First-principles data

PET-OMAD-S (machine-learned potential) gives LiCu3 (No. 221) a lowest zone-centre optic mode frequency (negative when imaginary) of 173.7 cm⁻¹.

HSE06 predicts that HfCu2 (No. 191) (+2.25% biaxial strain in the (0001) plane, other dimensions held) has a lowest zone-centre optic mode frequency (negative when imaginary) of 108.3 cm⁻¹.

PBEsol predicts that Ni2B (I4/mcm) (at 1.5 GPa) has a lowest zone-centre optic mode frequency (negative when imaginary) of 161.4 cm⁻¹.

PET-OMat-S (machine-learned potential) predicts that Cu3Pd (No. 166) has a lowest zone-centre optic mode frequency (negative when imaginary) of -45.03 cm⁻¹.

r2SCAN predicts that Ru3CdSiGe (I4/mmm) (on the lattice of Ru3ZnSiGe) has a lowest zone-centre optic mode frequency (negative when imaginary) of -29.87 cm⁻¹.

r2SCAN predicts that InGaY2N4 (No. 160) (+1.2% uniaxial strain along [11-20]) has a lowest zone-centre optic mode frequency (negative when imaginary) of 42.18 cm⁻¹.

MACE-MPA-0 (machine-learned potential) gives Ru2Al2Ge (No. 164) (on the lattice of Co2Al2Ge) a lowest zone-centre optic mode frequency (negative when imaginary) of 132.8 cm⁻¹.

vdW-DF-C09 gives PtZn2 (No. 164) (on the lattice of PtAu2) a lowest zone-centre optic mode frequency (negative when imaginary) of 62.84 cm⁻¹.

HSE06 predicts that CdIn2SiO6 (No. 148) has a lowest zone-centre optic mode frequency (negative when imaginary) of 99.38 cm⁻¹.

HSE06 predicts that Pb4CdS3Se2 (No. 107) (+0.75% biaxial strain in the (110) plane) has a lowest zone-centre optic mode frequency (negative when imaginary) of -52.41 cm⁻¹.

r2SCAN gives Hg2CuTi-type Ti2CoGe a lowest zone-centre optic mode frequency (negative when imaginary) of 184.7 cm⁻¹.

PBEsol gives Fe2Pd2Al (No. 166) (on the lattice of Fe2Co2Al) a lowest zone-centre optic mode frequency (negative when imaginary) of 199.7 cm⁻¹.

SevenNet-l3i5+D3(BJ) (machine-learned potential) predicts that Ba2CaMgC4O12 (No. 6) has a lowest zone-centre optic mode frequency (negative when imaginary) of -68.37 cm⁻¹.

PET-OMAD-S (machine-learned potential) predicts that HfAg (No. 51) has a lowest zone-centre optic mode frequency (negative when imaginary) of 52.00 cm⁻¹.

PBEsol predicts that In2GaAl2N5 (No. 160) (+1% uniaxial strain along [1-100]) has a lowest zone-centre optic mode frequency (negative when imaginary) of 60.43 cm⁻¹.

r2SCAN gives Mg2HgZnTe4 (No. 160) a lowest zone-centre optic mode frequency (negative when imaginary) of 20.26 cm⁻¹ and a basal-plane (⊥ c) lattice thermal conductivity at T = 300 K of 2.928 W/mK.

PBEsol gives InGaAl4N3P3 (No. 8) (+1.5% uniaxial strain along [100]) a lowest zone-centre optic mode frequency (negative when imaginary) of 87.81 cm⁻¹.

PET-OMAD-S (machine-learned potential) predicts that LuScIn4S8 (No. 12) (-1% biaxial strain in the (010) plane) has a lowest zone-centre optic mode frequency (negative when imaginary) of 40.62 cm⁻¹.

r2SCAN+D3(BJ) predicts that 2H-TaS2 (P63/mmc) (+3% biaxial strain in the (0001) plane, other dimensions held) has a lowest zone-centre optic mode frequency (negative when imaginary) of 23.74 cm⁻¹.

LDA gives Li2HfCl6 (No. 162) a lowest zone-centre optic mode frequency (negative when imaginary) of 90.62 cm⁻¹.

HSE06 predicts that ordered NbAs0.25P0.75 (No. 5) has a lowest zone-centre optic mode frequency (negative when imaginary) of 153.2 cm⁻¹.

PBEsol predicts that YNbSe4 (No. 15) has a lowest zone-centre optic mode frequency (negative when imaginary) of 41.43 cm⁻¹.

PBEsol predicts that Co4N (Pm-3m) (+2% uniaxial strain along [111]) has a lowest zone-centre optic mode frequency (negative when imaginary) of 101.6 cm⁻¹.

HISS+SOC gives Pb2NH (No. 164) a lowest zone-centre optic mode frequency (negative when imaginary) of -374.5 cm⁻¹.